Calculated properties

formula, space group, system, theory, lattice thermal conductivity within one 100 nm grain (a) [W/(m K)], lattice thermal conductivity within one 100 nm grain (b) [W/(m K)], lattice thermal conductivity within one 100 nm grain (c) [W/(m K)]
CsEuSiS4, P212121, 300 K, r²SCAN+rVV10, 0.71, 1.0, 0.41
CaNiP2O7, P-1, 600 K, r²SCAN+U, 1.6, 2.1, 1.8
Na6CoS4, P63mc, 300 K, r2SCAN, 1.3, 1.3, 1.5
β-magnesium dichloride, -, 600 K, r²SCAN+rVV10, 4.2, 4.2, 0.55